Calculated properties

Calculations on a surface Hf atom (bonded to 6 O, and to N of the adsorbate; 1.5 Å below the adsorbate-free surface's top heavy atom) beside the adsorbed product of the step O-Hf(NEt2)3* + H2O → O-Hf(NEt2)2(OH)* + HNEt2 (earlier: Hf(NEt2)4 binds at O-H and loses NEt2 as HNEt2) on monoclinic HfO2(-111) hydroxylated to 2.3 bridged and 2.3 terminal OH groups/nm² (coverage 0.76 per nm²) with r²SCAN ΔSCF on r²SCAN+rVV10 geometries (remark: its lab check passed, but had no case like this; the product may have lower forms; less sure for a transition metal in a compound) yield a core-level Hf 4f7/2 binding-energy shift (relative to the substrate's own line) of 0.10 eV, an initial-state part of the Hf 4f7/2 shift (relative to the substrate's own line) of 0.10 eV and a final-state (screening) part of the Hf 4f7/2 shift (relative to the substrate's own line) of 0.00 eV.